1. Li5PuO5 (C2/m): r2SCAN meta-GGA formation energy from the elements -2.40 eV/atom
2. Ce2GeAt2 (P-3m1): r²SCAN+rVV10 formation energy from the elements -1.22 eV/atom
3. Hf2NiP2 (P63/mmc): r2SCAN meta-GGA formation energy from the elements -1.29 eV/atom
4. Mn3Fe2O8 (C2/m): r²SCAN+U formation energy from the elements -1.78 eV/atom
5. Ta6MoIr (I4/mmm): r2SCAN meta-GGA formation energy from the elements -0.32 eV/atom
6. Ho3Cu3Sb4 (I-43d): r2SCAN meta-GGA formation energy from the elements -0.82 eV/atom
7. AcHSe (P63/mmc): r2SCAN meta-GGA formation energy from the elements -1.76 eV/atom
8. ordered SnI1.5Cl0.5 (C2/m): r²SCAN+rVV10 formation energy from the elements -0.67 eV/atom
9. Ac2U2O7 (Fd-3m): r²SCAN+U formation energy from the elements -3.73 eV/atom
10. V2Ru3Pt (I41/amd): r2SCAN meta-GGA formation energy from the elements -0.23 eV/atom
11. LaRh2SnP (P4/nmm): r2SCAN meta-GGA formation energy from the elements -1.03 eV/atom
12. KPuF6 (P-31c): r²SCAN+U formation energy from the elements -3.34 eV/atom
13. Sr2SnS4 (P21/c): r²SCAN+rVV10 formation energy from the elements -1.62 eV/atom
14. TiPd4Au3 (I4/mmm): r2SCAN meta-GGA formation energy from the elements -0.37 eV/atom
15. BaRh2Sb2 (P4/nmm): r2SCAN meta-GGA formation energy from the elements -0.78 eV/atom
16. WFe4Ru (F-43m): r2SCAN meta-GGA formation energy from the elements 0.13 eV/atom